- 2D heterostructure PtTeS/PtTeSe: r²SCAN+rVV10 with HSE06 band edges conduction band offset of PtTeS with respect to PtTeSe -0.571 eV